Simulation summary

B4 zinc(II) oxide, Ga replacing Zn neighboring Na replacing Zn (Ga$_{\mathrm{Zn}}$–Na$_{\mathrm{Zn}}$), charge 0, atom: Na with 4 O at 2.16 to 2.21 Å, part of the defect by r²SCAN ΔSCF (remark: such values missed their lab check, which had only other elements) -> Na 1s core-level shift with respect to Na_Zn in the -1 charge state 0.52 eV, initial-state Na 1s binding-energy shift with respect to the Na_Zn defect with charge -1 0.51 eV, final-state relaxation contribution to the Na 1s BE shift (reference: Na on the Zn sublattice at charge -1) 0.01 eV